Computed values

| Formula | Space group | Theory | Remark | Formation energy [eV/atom] | expt. |
|---|---|---|---|---|---|
| Cu2FeGeSe4 | Pmn21 | DFT (LDA) | not the ground state; doubtful: it includes the strain energy of another functional's geometry | -0.01 | - |
| Bi6O8S | No. 148 | SevenNet-l3i5 (machine-learned potential) | - | -1.11 | - |
| Nb4W2Mo3 | P-3m1 | PET-OMat-S (machine-learned potential) | - | -0.07 | - |
| Sb8Se9 | R-3m | r2SCAN+D3(BJ) | - | -0.24 | - |
| TeSe2 | No. 92 | RPA@r2SCAN | - | 0.14 | - |
| SnO2 | No. 61 | MACE-MPA-0 (machine-learned potential) | - | -1.77 | SnO2 (rutile, P42/mnm): formation enthalpy = -138.8 kcal/mol |
| Ca3TiN3 | No. 63 | SevenNet-l3i5 (machine-learned potential) | - | -1.08 | - |
| Hf2Ni2GaBi | No. 115 | DFT (r2SCAN) | - | -0.51 | - |
| Ga3AlBSb5 | No. 160 | PET-OMat-S (machine-learned potential) | - | 0.07 | - |
| C4H24Cl2N8NiO8Se4 | No. 2 | rVV10 | - | -0.21 | - |
| Mg2Ga | No. 190 | DFT (r2SCAN) | - | -0.15 | formation enthalpy = -35.1 kJ/mol (referred to solid Mg and solid Ga) |
| Mg4Pt2GaSn | No. 187 | MACE-MPA-0 (machine-learned potential) | - | -0.60 | - |